Calculated properties

* an extra Na atom in amorphous SiO2, charge +1, mean over cells: r²SCAN (remark: this method missed its lab check; a learned potential made the glass) overall barrier to travel 10 Å from the most stable position 0.45 eV